DFT results

Si-Si bond-breaking attack of OH⁻(aq) on the Si(SiH3)(OH)2-SiH3 cluster model of silicon, 3 further explicit waters, etchant at 1 mol/L, associative path
functional: LC-ωPBE-D3(BJ)/SMD//B3LYP-D4
remark: this method missed its lab check
effective activation Gibbs energy at 25 °C (maximum rise above the lowest preceding minimum, reactants included): 45.9 kJ mol⁻¹
log₁₀(k_TST/s⁻¹) per bond (25 °C, [etchant] = 1 M): 4.8

gaseous B(NH3), name: ammineboron
functional: binary-encounter-Bethe (BEB) theory on Hartree-Fock orbitals with an ωB97M-V threshold
remark: not checked against measurements
electron-impact ionisation rate coefficient for Maxwellian electrons at kT = 2 eV: 1.7e-15 m³/s
electron-impact ionisation rate coefficient for Maxwellian electrons at kT = 3 eV: 6.5e-15 m³/s
electron-impact ionisation rate coefficient for Maxwellian electrons at kT = 5 eV: 2.2e-14 m³/s
electron-impact ionisation rate coefficient for Maxwellian electrons at kT = 10 eV: 6.9e-14 m³/s